Within hybrid DFT (HSE06), a B–Mn defect pair (B_{Ga}–Mn_{Ga}) in gallium mononitride (charge +1, spin 3/2, about C1 symmetry, nucleus: B with 4 N at 1.65 to 1.67 Å, part of the defect, 3.15 Å from the atom with the most spin) (remark: in a test radical the isotropic part was over 25% off the all-electron value) is found to have an A(¹¹B) principal value (smallest in magnitude) of 4.05 MHz, a middle ¹¹B hyperfine tensor eigenvalue (ordered by magnitude) of 4.35 MHz, a boron-11 HFC principal value (largest in magnitude) of 7.23 MHz and a core contribution to A_iso(¹¹B) of -0.41 MHz.
Within hybrid DFT (HSE06), B on C's site next to Be on C's site in C (Fd-3m) (charge 0, spin 1/2, about Cs symmetry, nucleus: B with 3 C at 1.53 to 1.54 Å and 1 Be at 2.03 Å, part of the defect, 2.82 Å from the atom with the most spin) (remark: probably depends on the cell's size; in a test radical the isotropic part was over 25% off the all-electron value) is found to have an A(¹¹B) principal value (smallest in magnitude) of -0.22 MHz, a middle ¹¹B hyperfine tensor eigenvalue (ordered by magnitude) of -4.12 MHz, a boron-11 HFC principal value (largest in magnitude) of -4.83 MHz and a core contribution to A_iso(¹¹B) of -0.63 MHz.
A C–C defect pair (C_{B}–C_{B}) in c-boron nitride (charge +1, spin 1/2, about Cs symmetry, nucleus: B with 4 N at 1.55 to 1.57 Å, 2.34 Å from the atom with the most spin) was studied in hybrid DFT (HSE06) (remark: in a test radical the isotropic part was over 25% off the all-electron value), where its A(¹¹B) principal value (smallest in magnitude) equals 19.8 MHz, its middle ¹¹B hyperfine tensor eigenvalue (ordered by magnitude) equals 21.3 MHz, its boron-11 HFC principal value (largest in magnitude) equals 26.0 MHz and its core contribution to A_iso(¹¹B) equals -1.06 MHz.
Within hybrid DFT (HSE06), a B–F defect pair (B_{Si}–F_{O}) in hafnium(IV) silicate (I41/amd) (charge +1, spin 1/2, about Cs symmetry, nucleus: B with 3 O at 1.35 to 1.43 Å, part of the defect, 1.43 Å from the atom with the most spin) (remark: in a test radical the isotropic part was over 25% off the all-electron value) is found to have an A(¹¹B) principal value (smallest in magnitude) of -19.3 MHz, a middle ¹¹B hyperfine tensor eigenvalue (ordered by magnitude) of -30.3 MHz, a boron-11 HFC principal value (largest in magnitude) of -34.7 MHz and a core contribution to A_iso(¹¹B) of 2.24 MHz.